DFT results

When Mg on the Hf site in rock salt hafnium mononitride (sublattice concentration 1/27) is calculated with r2SCAN+SOC (remark: doubtful), the ΔE_sub is 0.64 eV.

We ran r2SCAN+rVV10 on S on the Se site (site 1 of 3) in wurtz-stannite MgCu2SiSe4 (sublattice concentration 1/16) (remark: doubtful: it includes the strain energy of another functional's geometry) and found that its ΔE_sub is -0.52 eV.

We ran HSE06+D3(BJ) on As on the S site in Hf2TiSSe5 (space group P3m1, #156) (sublattice concentration 1/4) (remark: doubtful: it includes the strain energy of another functional's geometry) and found that its ΔE_sub is 2.96 eV.

When Ir on the Ti site in ramsdellite-type titania (sublattice concentration 1/8) is calculated with r2SCAN+rVV10, the ΔE_sub is 8.14 eV.

When Hg substituting for In (site 2 of 2) in In3AlSb4 (space group I-42m) (1 in 12) is calculated with PET-MAD-S 1.6+D3(BJ) (machine-learned potential), the ΔE_sub is 0.83 eV.

We ran PBEsol on Se substituting for Br (site 4 of 5) in Y6NiBr10 (space group P-1) (1 in 20) and found that its ΔE_sub is 1.00 eV.

When P on the Te site in CuAlSeTe (space group Cc, #9) (sublattice concentration 1/10) is calculated with PET-OMAD-S (machine-learned potential), the ΔE_sub is 0.04 eV.

When Si on the B site in GaBNP (space group Pmc21, #26) (sublattice concentration 1/8) is calculated with LDA (remark: doubtful: it includes the strain energy of another functional's geometry), the ΔE_sub is 0.47 eV.

We ran PBEsol on Ru on the Rh site in Mn3Rh2Se8 (space group C2/m, #12) (sublattice concentration 1/4) (remark: not the ground state; doubtful: this method may have relaxed the cell to another structure than the given one) and found that its ΔE_sub is 0.42 eV.

When Hg on the In site in SrScPt2In (space group I-4m2, #119) (sublattice concentration 1/5) is calculated with BLYP (remark: doubtful: it includes the strain energy of another functional's geometry), the ΔE_sub is 0.06 eV.

We ran PBEsol on Cu on the Zn site in BaIrZnIn (space group R3m, #160) (sublattice concentration 1/8) and found that its ΔE_sub is 0.55 eV.

We ran r2SCAN on Ge substituting for As (site 1 of 5) in In7As5Sb2 (space group Cm) (1 in 15) and found that its ΔE_sub is 1.34 eV.